Y3BiSe4 (space group Pm-3m, #221)
functional: MACE-MPA-0 (machine-learned potential)
remark: doubtful: the cell and its end members may not have kept one structure
BiSe–YSe mixing energy (Fm-3m endmembers as reference): 67.01 meV per atom